1. Ba2SrAl2Si2 (space group Immm): DFT (r2SCAN) interband imaginary permittivity ε″ at 0.5 eV 5.3, interband imaginary permittivity ε″ at 0.75 eV 12, interband imaginary permittivity ε″ at 1 eV 10, interband imaginary permittivity ε″ at 1.25 eV 12, interband imaginary permittivity ε″ at 1.5 eV 11, interband imaginary permittivity ε″ at 2 eV 14
2. Zr2MnFe (space group P4/mmm): DFT (r2SCAN) per-atom electron population of the occupied Zr(4d) states 3.2, centroid of the occupied Zr 4d PDOS (EF = 0) -1.97 eV, per-atom electron population of the occupied Mn(3d) states 5.6, centroid of the occupied Mn 3d PDOS (EF = 0) -2.73 eV, per-atom electron population of the occupied Fe(3d) states 6.8, centroid of the occupied Fe 3d PDOS (EF = 0) -2.01 eV
3. C2H6Br2S (space group P21/c): r2SCAN+rVV10 nearest-neighbour C–H distance 1.09 Å, nearest-neighbour C–S distance 1.79 Å, nearest-neighbour S–Br distance 2.35 Å, shortest Br–Br bond length 2.70 Å
4. Y10RhAl3 (space group P63/mmc): DFT (r2SCAN) (remark: metallic, and in good metals electrons carry most of the heat) Pugh's ductility index (B/G) 2.30, longitudinal wave speed cL 4.32 km s⁻¹, shear wave velocity 2.27 km s⁻¹, average speed of sound 2.54 km s⁻¹, Debye temperature (ΘD) 250 K, minimal lattice thermal conductivity (k_min) 0.54 W/m-K
5. Rb2TcI2Cl4 (space group I4/mmm): r2SCAN+rVV10 magnitude of the Tc spin magnetic moment with spin-orbit coupling 2.07 Bohr magnetons
6. V6CrAl (space group Amm2): DFT (r2SCAN) mean Bader effective charge QB of V 0.14 e, mean Bader effective charge QB of Cr -0.56 e, mean Bader effective charge QB of Al -0.28 e
7. NiMn2O4 (space group Fdd2): r2SCAN+U mean Bader effective charge QB of Ni 1.35 e, mean Bader effective charge QB of Mn 1.80 e, mean Bader effective charge QB of O -1.24 e
8. SrNpBr6 (space group R-3): hybrid DFT (HSE06) calculated minimum direct band gap 3.04 eV
9. La3AuO6 (space group P2/m): r2SCAN shifted to the HSE06 gap direct-transition absorption onset at α = 1 × 10⁴ cm⁻¹ 3.77 eV, calculated absorption onset energy minus bandgap 0.39 eV, direct-transition absorption onset at α = 10 × 10⁴ cm⁻¹ 4.48 eV, α_dir(589 nm) 0.00 per μm, η_max of an ideal 0.5 μm thick solar cell (direct transitions only) 0.5 %
10. HoPdGa (space group Pnma): DFT (r2SCAN) mean atoms-in-molecules (AIM) basin volume for Ho 16.3 Å^3, mean atoms-in-molecules (AIM) basin volume for Pd 23.3 Å^3, mean atoms-in-molecules (AIM) basin volume for Ga 17.9 Å^3
11. K3(BF4)F2 (space group Cmc21): hybrid DFT (HSE06) calculated minimum direct band gap 7.80 eV, calculated Eg^SOC 7.77 eV
12. AgCuRhO4 (space group Imma): r2SCAN+U per-atom electron population of the occupied Ag(4d) states 9.6, centroid of the occupied Ag 4d PDOS (EF = 0) -2.52 eV, per-atom electron population of the occupied Cu(3d) states 9.2, centroid of the occupied Cu 3d PDOS (EF = 0) -3.87 eV, per-atom electron population of the occupied Rh(4d) states 6.9, centroid of the occupied Rh 4d PDOS (EF = 0) -3.47 eV
13. SrPd3Sn (space group Imma): DFT (r2SCAN) resistivity–mean free path product along the worst axis 22.5 ×10⁻¹⁶ Ω m²
14. Na2HgIn2Br6 (space group C2/m): r2SCAN+rVV10 mean atoms-in-molecules (AIM) basin volume for Na 10.0 Å^3, mean atoms-in-molecules (AIM) basin volume for Hg 42.7 Å^3, mean atoms-in-molecules (AIM) basin volume for In 23.3 Å^3, mean atoms-in-molecules (AIM) basin volume for Br 40.8 Å^3
15. Eu6NpO12 (space group R-3): DFT (r2SCAN) shear modulus μ 61.3 GPa, Young's modulus of elasticity 160 GPa, ν 0.31, calculated density 7.92 g/cc, incompressibility K 137 GPa, universal anisotropy index (5G_V/GR + KV/KR − 6) 0.12
16. NaWF5 (space group C2/c): r2SCAN+U formation energy from the elements -2.83 eV/atom
17. Ba2Zn4SnGe3 (space group P-4m2): DFT (r2SCAN) interband ε2 averaged over 800–2500 nm 18
18. YSc2Rh (space group Immm): DFT (r2SCAN) nearest-neighbour Sc–Rh distance 2.69 Å, nearest-neighbour Y–Rh distance 3.06 Å
19. RbSF5 (space group Pnma): hybrid DFT (HSE06) calculated band gap 6.56 eV
20. Nb2PtSi2 (space group C2/m): DFT (r2SCAN) interband imaginary permittivity ε″ at 0.5 eV 66, interband imaginary permittivity ε″ at 0.75 eV 50, interband imaginary permittivity ε″ at 1 eV 38, interband imaginary permittivity ε″ at 1.25 eV 30, interband imaginary permittivity ε″ at 1.5 eV 29, interband imaginary permittivity ε″ at 2 eV 21
21. Nd2(CN2)S2 (space group C2/m): DFT (r2SCAN) nearest-neighbour C–N distance 1.23 Å, nearest-neighbour Nd–N distance 2.62 Å, nearest-neighbour Nd–S distance 2.83 Å
22. Sr2FePaO6 (space group Fm-3m): r2SCAN+U energy above the hull (EAH) 81 meV atom⁻¹, calculated density 6.47 g/cc, formation energy with SOC -3.119 eV/atom
23. Na2Gd2MgSi4O12F2 (space group P21/c): DFT (r2SCAN) electric field gradient Vzz at Na -1.09 ×10²¹ V/m², (Vxx − Vyy)/Vzz at the Na site 0.38, modulus of the sodium nuclear quadrupole coupling e²Qq/h 2.73 MHz, frequency of the uppermost Na NQR line 1.40 MHz, electric field gradient Vzz at Gd 17.0 ×10²¹ V/m², (Vxx − Vyy)/Vzz at the Gd site 0.48
24. Cs2VF6 (space group Cmcm): r2SCAN+U average volume per atom 18.3 Å³/atom
25. CaLa2AlN (space group P4/mmm): r2SCAN+rVV10 calculated band gap 0.00 eV
26. Y3NiGa3Ge2 (space group P-62m): DFT (r2SCAN) (remark: metallic, and in good metals electrons carry most of the heat) Pugh's ductility index (B/G) 1.79, longitudinal wave speed cL 4.87 km s⁻¹, shear wave velocity 2.75 km s⁻¹, average speed of sound 3.06 km s⁻¹, Debye temperature (ΘD) 340 K, minimal lattice thermal conductivity (k_min) 0.80 W/m-K
27. UH8C14O6 (space group C2/m): r2SCAN+rVV10 formation energy from the elements -0.64 eV/atom
28. InCr2VO6 (space group R3): r2SCAN+U shifted to the HSE06 gap n(0) 2.17, high-frequency dielectric constant 4.70, index of refraction at 589 nm 2.24, zero-frequency electronic birefringence Δn(0) 0.032, optical anisotropy Δn (589 nm) 0.035, νd 22
29. Au2SiTe3 (space group Imm2): r2SCAN+rVV10 R at λ = 450 nm 35 %, R at λ = 550 nm 35 %, R at λ = 633 nm 37 %, R at λ = 650 nm 37 %
30. VPd4Au (space group Pmmm): DFT (r2SCAN) resistivity–mean free path product along the worst axis 20.1 ×10⁻¹⁶ Ω m²
31. Sc3AuN (space group Imma): DFT (r2SCAN) mean Bader effective charge QB of Sc 1.61 e, mean Bader effective charge QB of Au -2.81 e, mean Bader effective charge QB of N -2.01 e
32. Zn(NH3)2Cl (space group C2/c): r2SCAN+rVV10 average volume per atom 11.7 Å³/atom